DFT results

We ran DFT-PBEsol on TiWCu2Ge4 (P4mm) (remark: without LO-TO splitting) and found that its highest optical phonon frequency at Γ is 279 cm^-1. We ran PET-MAD-S 1.6 (machine-learned potential) on MoPAs (C2/m) (remark: without LO-TO splitting) and found that its highest optical phonon frequency at Γ is 349 cm^-1. When Ti3WPd2 (Cmmm) (P = 1.5 GPa) is calculated with hybrid DFT (HSE06) (remark: without LO-TO splitting), the highest optical phonon frequency at Γ is 271 cm^-1. We ran DFT (r2SCAN) on CaAu2Si2 (I4/mmm) (remark: without LO-TO splitting) and found that its highest optical phonon frequency at Γ is 445 cm^-1. When SiGe3O8 (P-4) (ε_biax = +2.4% in the (001) plane) is calculated with DFT (LDA) (remark: without LO-TO splitting), the highest optical phonon frequency at Γ is 979 cm^-1. When SnCdS2 (P-3m1) is calculated with DFT-PBEsol (remark: without LO-TO splitting), the highest optical phonon frequency at Γ is 237 cm^-1. We ran DFT (r2SCAN) on WMoSi2C4 (P3m1) (+1% uniaxial strain along [0001]) (remark: without LO-TO splitting) and found that its highest optical phonon frequency at Γ is 808 cm^-1. When MgTe (P42/mnm) is calculated with DFT (LDA) (remark: without LO-TO splitting), the highest optical phonon frequency at Γ is 279 cm^-1.